Calculated properties

gaseous Mo(CO)5(py)⁻ (doublet, anion of: pentacarbonyl(pyridine)molybdenum) was studied in ωB97X-D3(BJ), where its highest Hirshfeld spin density on any one CO ligand equals 0.02 and its Hirshfeld spin population on the pyridine ligand equals 0.96.
Within ωB97X-D3(BJ), gaseous W(CO)4(NMe3)⁻ (doublet, anion of: tetracarbonyl(trimethylamine)tungsten) is found to have a highest Hirshfeld spin density on any one CO ligand of 0.29 and a Hirshfeld spin density on the trimethylamine ligand of 0.08.